DFT results

Task: estimate the ωB97M-V//r²SCAN+rVV10 result for the reaction InMe3 → InMe2* + Me* (InMe3 = trimethylindium) on a-HfO2 (6.7 OH/nm²) (surface cell area 1.19 nm²) (remark: not checked against measurements; one patch of a glass that a learned potential made).
Answer: reaction energy before product desorption, relative to the separated reactants -0.99 eV

Q: What does rev-vdW-DF2 give for SiHI2 adsorbed on Ni/Si-terminated NiSi(111) precovered with 1.9 (Cp) per nm² (1.54 nm² cell)?
A: The net Bader charge of the adsorbate is -0.16 e, the change in work function due to adsorption is 0.46 eV and the maximum harmonic vibrational wavenumber of the adsorbate is 2046 1/cm.

Task: estimate the r²SCAN result for a Zn atom (neighbours O at 1.91, 1.93, 1.97 and 2.09 Å; nearest metal Ga at 3.06 Å; 4.44 Å from the defect) at an O vacancy holding one H (charge 0; as H on metal; the missing O was bonded to 2 Ga and 1 Zn; nearest metals Ga at 1.9 Å, Zn at 2.5 Å, Ga at 2.9 Å, Ga at 3.0 Å and In at 3.6 Å) in amorphous InGaZnO4 (remark: not checked against measurements; a learned potential made the glass; the isotropic part lacks core polarization; this form is never the stable one in HSE06).
Answer: isotropic part of the ⁶⁷Zn hyperfine interaction 11.7 MHz, smallest-magnitude ⁶⁷Zn A-tensor principal component 11.1 MHz, ⁶⁷Zn hyperfine principal value (intermediate in magnitude) 11.2 MHz and largest-magnitude principal value of the ⁶⁷Zn hyperfine tensor 12.9 MHz

Task: estimate the RPBE//rev-vdW-DF2 result for CF3C(O)CC(O)CF(O)O* dissociation into CF3C(O)CCO* and OCFO* on Cu(111).
Answer: forward activation barrier from the adsorbed reactant 0.33 eV

Q: What does r²SCAN+rVV10 give for benzene adsorbed on β-Si3N4(0001) with 6.0 F and 6.0 NH per nm² (not dissociated, surface concentration 0.67E14 cm-2) (remark: not checked against measurements)?
A: The binding energy to the surface (negative if bound) is -0.42 eV.

Task: estimate the r²SCAN ΔSCF on r²SCAN+rVV10 geometries result for an N atom (bonded to 2 C and Hf) of intact adsorbed Hf(NMe2)4 on bare Mo(110) (coverage 0.89 per nm²) (remark: not checked against measurements).
Answer: initial-state contribution to the N 1s core-level shift relative to N bonded to 2 C and Hf in gas-phase Hf(NMe2)4, with the work function of the adsorbate-free surface added 1.61 eV

Task: estimate the rev-vdW-DF2 result for the reaction Ru(PhEt)(chd)* + O* → Ru(PhEt)* + cyclo[CH(O)CH2CH2CHCHCH]* on Ru(0001) precovered with 7.5 O per nm² (1.59 nm² cell, PhEt: ethylbenzene, chd: 1,3-cyclohexadiene) (remark: this method missed its lab check on clean surfaces' barriers; only an estimate, as no saddle converged).
Answer: activation barrier from reactants adsorbed at infinite separation 2.27 eV

Q: What does r²SCAN ΔSCF on r²SCAN+rVV10 geometries give for a C atom (in C12H33N4Zr; bonded to 2 H, N and C; C-N 1.45 Å, C-C 1.53 Å; one of 3 alike) of reacted Zr(NEtMe)4 (turned into C12H33N4Zr (with H from the slab, on O)) on α-quartz SiO2(0001) with 9.7 geminal silanols per nm² (coverage 0.70 per nm²) (remark: its lab check passed, but had no case like this; other products may be lower)?
A: The EB(C 1s) (adsorbate-free surface E_vac = 0, calibrated to one experimental line) is 290.69 eV.

Q: What does transition-state theory on r²SCAN+rVV10 give for the reaction SiH3CH3(g) → SiH2CH3* + H* (dissociative adsorption) at neighbouring atoms of two dimers in one row (bare Si and bare Si) on otherwise hydrogen-terminated Si(001) 2x1 surface (2.36 nm² supercell) (remark: this method missed its lab check on barriers)?
A: The log10 of the surface reaction rate constant in s⁻¹, starting from the adsorbed state, at 800 °C is 11.9.

Q: What does LAK + Boltzmann transport with a constant mean free path give for Os2Al3 (No. 139) (geometry optimized at the r²SCAN level) (remark: the same calculation in r2SCAN missed its lab check; so anisotropic that a polycrystal's value can lie far from the mean)?
A: The weak-field ordinary Hall coefficient at 295 K with the magnetic field along the a axis is 2.10 ×10⁻¹⁰ m³/C, the low-field ordinary Hall coefficient RH at 295 K for B ∥ c is 5.04 ×10⁻¹⁰ m³/C and the low-field ordinary Hall constant at 295 K, averaged over field directions (positive if hole-like) is 3.08 ×10⁻¹⁰ m³/C.

Q: What does ωB97M-V//ωB97X-D3(BJ) give for gaseous Nb(OMe)2⁻ (anion of: dimethoxoniobium)?
A: The spin multiplicity of the ground state is 3.

Q: What does r²SCAN + T-matrix and Boltzmann transport give for a substitutional hafnium impurity at the indium site in ZB InAs (charge state +1, free-carrier scattering neglected) (remark: this method missed its lab check on dopants that give free carriers; the defect's scattering is probably a little low; the host's gap nearly or wholly closes in this functional)?
A: The lattice heat conductivity for 1 × 10¹⁷ defects per cubic centimetre at 300 K is 24.2 W/mK, the 300 K lattice thermal conductivity at a defect density of 1E18 cm-3 is 24.0 W/mK, the phononic thermal conductivity at 300 K with 1 × 10¹⁹ defects per cubic centimetre is 22.7 W/mK, the kph (300 K, defect conc. 1e20 cm⁻³) is 16.2 W/mK and the lattice thermal conductivity κL (300 K, 1e21 defects/cm³) is 7.43 W/mK.

Task: estimate the optB86b-vdW on r²SCAN geometries result for a substitutional ruthenium impurity at the phosphorus site in MoP (No. 187) (rich limits from the elemental reference phases or the onset of spontaneous vacancy formation, neglecting secondary compound phases) (remark: not checked against measurements).
Answer: E_sol(Ru), Mo-rich, μ_Ru = E_bulk(Ru) 3.09 eV and E_sol(Ru), P-rich, μ_Ru = E_bulk(Ru) 4.46 eV

Task: estimate the ωB97M-V//ωB97X-D3(BJ) result for gaseous TiCp2 (name: bis(cyclopentadienyl)titanium).
Answer: spin multiplicity of the ground state 3

Q: What does HSE06 on r²SCAN geometries give for a Ga atom (bonded to 4 O; 3.74 Å from the defect) at interstitial H (charge -1; as a hydroxyl; nearest metals Zn at 2.3 Å, Ga at 2.5 Å, Ga at 2.5 Å, Zn at 2.6 Å and Zn at 2.8 Å) in a-In–Ga–Zn–O with cation ratio In:Ga:Zn = 2:1:2 (remark: such values missed their lab check; a learned potential made the glass; metals trap two of the electrons, and in HSE06 such forms are almost never as stable as charge +1)?
A: The gallium-71 quadrupolar coupling C_Q is 19.8 MHz.

Task: estimate the r²SCAN+rVV10 result for a free-standing (110) film of 3 cation layers cut from non-polar orthorhombic (Pbcn) ZrO2 (indexed on a 5.0 × 5.6 × 5.2 Å cell, bare) (remark: not checked against measurements; the Pbcn crystal isn't quite a minimum; it may have no barrier to the lower form; only metastable).
Answer: avg. cation Bader charge, cation layer no. 1 from surface, avg. of both faces 2.63 e and avg. cation Bader charge, cation layer no. 2 from surface, avg. of both faces 2.69 e

Q: What does LAK on r²SCAN geometries give for an O atom (of a hydroxyl; neighbours In at 2.25 Å (which has 5 O), In at 2.30 Å (6 O), In at 2.35 Å (6 O); H at 0.996 Å; 1.0 Å from the defect) at interstitial H (charge +1; as a hydroxyl; nearest metals In at 2.6 Å, In at 2.6 Å, In at 2.9 Å, In at 3.0 Å and In at 3.2 Å) in In2O3 in the amorphous phase (remark: such values missed their lab check; a learned potential made the glass)?
A: The NQCC C_Q for ¹⁷O is -5.08 MHz and the ηQ is 0.54.

Q: What does scalar-relativistic MP2 give for an isolated pair of neutral Zn and In atoms (lowest electronic state found, relative to the separate atoms) (remark: not checked against measurements)?
A: The pair potential V(r) at r = 1.4 Å is 27.52 eV, the pair potential V(r) at r = 1.5 Å is 18.15 eV, the pair potential V(r) at r = 1.6 Å is 11.97 eV, the pair potential V(r) at r = 1.8 Å is 5.067 eV, the pair potential V(r) at r = 2 Å is 1.983 eV and the pair potential V(r) at r = 2.2 Å is 0.601 eV.

Task: estimate the optB88-vdW//rev-vdW-DF2 result for VCl4 (P21/c) (remark: not checked against measurements; open d shells are described poorly without a U).
Answer: formation energy per atom -1.4 eV per atom

Task: estimate the r²SCAN+rVV10 result for the short-circuited Mo(110)/Pca2_1-HfO2(001)/Mo(110) heterostructure (abrupt single-domain model, 6 cation planes across the film, bcc Mo lattice-matched to the film by strain, cubic fluorite as the polarization reference) (remark: the same calculation in HSE06 missed its lab check; the film is so thin that its interfaces distort its middle).
Answer: φBn at the interface where P points from the electrode into the film 1.99 eV, electron Schottky barrier height with polarization pointing toward the interface 2.18 eV, φBp at the interface where P points from the electrode into the film 3.03 eV and depth of the valence-band maximum below the electrode Fermi level (P toward the interface) 2.84 eV

Q: What does r²SCAN+rVV10 give for a Hf atom (in C6H18HfN3; bonded to 3 N, and to 2 N of the surface) of the adsorbed product of the step N-H* + Hf(NMe2)4 → N-Hf(NMe2)3* + HNMe2 on AlN(10-10), with one NH2 on each top Al and one H on each top N (coverage 1.08 per nm²) (remark: the product may have lower forms)?
A: The min. Hf-N bond distance is 2.04 Å, the largest bond length d(Hf–N) is 2.12 Å, the shortest adsorbate–surface Hf–N distance is 2.09 Å, the length of the longest bond from hafnium to surface nitrogen is 2.40 Å and the vertical distance above the highest heavy atom of the adsorbate-free surface is 1.6 Å.

Task: estimate the r²SCAN-D4//PBE0-D3(BJ) result for the gas-phase reaction IrBr3 + SiH4 → IrHBr2 + SiH3Br (remark: not checked against measurements; a ground state's spin is unsure).
Answer: enthalpy of reaction at 298 K -68.6 kJ/mol

Task: estimate the r²SCAN on r²SCAN+rVV10 geometries result for a Si atom (in C3H9Si; bonded to 3 C, and to O of the surface) of the adsorbed product of the step O-H* + SiMe3(NMe2) → O-SiMe3* + HNMe2 on TiN(111) covered by 2/3 ML O + 1/3 ML OH, both on the N sites that continue the bulk lattice (surface concentration Γ = 1.08 nm⁻²) (remark: an idealized termination; the product may have lower forms).
Answer: Q_Bader of Si (ground state) 2.88 e